Computed values

crystal & system & functional & mean Ca–F bond distance [Å] & mean Ca–O(aqua) distance [Å] & number of hydrogen bonds donated to outer-sphere water molecules & number of hydrogen bonds accepted from outer-sphere water molecules \\
\hline
[CaF(H₂O)₇]+ in water & dodecahedral, S = 0 & B3LYP-D4/C-PCM with 12 explicit outer waters & 2.392 & 2.525 & 14 & 8 \\